First-principles data

compound & symmetry & case & functional & remark & planar fault energy [mJ/m²] \\
\hline
AlSb (aluminium antimonide) & F$\bar{4}$3m & intrinsic-type stacking fault on the (111) plane, p = 10×10²⁰ cm⁻³ & PBEsol on r2SCAN geometries & not checked against measurements & 18.6 \\